DFT results

## an O vacancy with added 2 H near the interface of amorphous SiO2 on amorphous InGaZnO4, 6.3 Å into the amorphous InGaZnO4 from interface 2
r2SCAN results
remark: one site in one model; the passivant doesn't stay bonded at the defect; its depth differs with its charge; this method missed its lab check
O-H bond length (charge state +4): 0.995 Å
harmonic O-H stretch wavenumber (charge state +4): 3140 cm-1
anharmonic O-H stretch wavenumber (charge state +4): 2765 cm-1
harmonic O-D stretch wavenumber (charge state +4): 2286 cm-1
anharmonic O-D stretch wavenumber (charge state +4): 2092 cm-1

## uncovered monoclinic WO3(001), reaction N2H4 → NHNH2* + H* (dissociative adsorption), 1.08 nm² cell
transition-state theory on HSE06-D3(BJ)//r2SCAN+rVV10 results
remark: r2SCAN+rVV10 missed its lab check on barriers; charge probably enters the slab's conduction band, so it's sensitive to the k-mesh and method; its electronic state is in doubt
log10 of the rate of crossing the barrier in s⁻¹ (from the gas at 1 Torr, per free site, 400 °C): 3.9
log10 of the rate constant of crossing the barrier in s⁻¹ (from the adsorbed state, 100 °C): -0.4
log10 of the rate constant of crossing the barrier in s⁻¹ (from the adsorbed state, 200 °C): 2.4
log10 of the rate constant of crossing the barrier in s⁻¹ (from the adsorbed state, 300 °C): 4.2
log10 of the rate constant of crossing the barrier in s⁻¹ (from the adsorbed state, 400 °C): 5.5

## hydroxylated m-HfO2(-111) with 2.3 terminal and 2.3 bridging OH groups per nm², band of the antisymmetric Hf-O stretch of O bonded to four Hf (mixed with the Hf-O stretch of OH bonded to two Hf; one mode per cell) at the reacting site after the step O-HfCl3* + H2O → O-HfCl2(OH)* + HCl (earlier: HfCl4 binds at O-H and loses Cl as HCl), 1.3 nm² cell
rev-vdW-DF2 results
remark: the product may have lower forms
mean length of the stretching bonds: 2.239 Å

## amorphous In-Ga mixed oxide with a molar In-to-Ga ratio of 1:2, Ga atom (neighbours O at 1.86, 1.87 and 1.89 Å; H at 1.52 Å; nearest metal Ga at 3.03 Å; 1.52 Å from the defect) at an O vacancy holding one H (charge -1; as H on metal; the missing O was bonded to 3 Ga; nearest metals Ga at 2.0 Å, Ga at 2.0 Å, Ga at 2.6 Å, In at 3.2 Å and Ga at 3.3 Å)
LAK ΔSCF on r2SCAN geometries results
remark: not checked against measurements; a learned potential made the glass; metals trap two of the electrons, and in HSE06 such forms are almost never as stable as charge +1; without the cell's charged background, about 0.2 eV higher per unit of positive charge
core-level Ga 2p binding-energy shift (relative to its element's mean in the defect-free film): -0.51 eV

## silicon, substitutional bismuth dopant next to a substitutional carbon dopant, in its lowest form at each charge
HSE06 results
relaxation volume (charge -1, Fermi level at the valence band top): -6.8 Å³
relaxation volume (charge -1, Fermi level at the conduction band bottom): -3.9 Å³
slope of the formation energy with tensile biaxial strain in the (001) plane (charge -1, Fermi level at the valence band top): 52 meV/%
slope of the formation energy with tensile strain under uniaxial stress along [110] (charge -1, Fermi level at the valence band top, minimum over orientations): -39 meV/%
slope of the formation energy with tensile strain under uniaxial stress along [110] (charge -1, Fermi level at the valence band top, maximum over orientations): 88 meV/%

## In–O bond cleavage in In(OH)F(H2O)-OIn(OH)2(H2O) (a cluster model of In2O3) by HF2⁻ in aqueous solution, 3 further explicit waters, etchant at 1 mol/L, a path on which the metal first binds the new group
ωB97M-V/C-PCM//B3LYP-D4 results
remark: this method missed its lab check; includes the metal's uptake of water; the metal may hold too few waters; forms with a further bridge, which can be much lower, were left out
Gibbs energy of the product complex relative to the separated reactants (25 °C): -100.8 kJ/mol

## gaseous RhH(EtCp)F
ωB97X-D3(BJ) results
dipole moment: 5.77 D

## OH-covered amorphous SiO2 (4.1 nm⁻²), etch step (*O)2SiF(OH) + HCl(g) → (*O)2SiClF + H2O(g) (HCl replacing OH), at a site where one Si atom starts bonded to F at 1.59, O at 1.59, O at 1.61, O at 1.63 Å, 1.45 nm² cell
ωB97M-V//r2SCAN+rVV10 results
remark: r2SCAN+rVV10 missed its lab check on barriers; one patch of a glass that a learned potential made; one site of one small amorphous model; the reference surface relaxed to a lower form; the surface is metastable, as it has a lower form
activation barrier (from the adsorbed state): 0.92 eV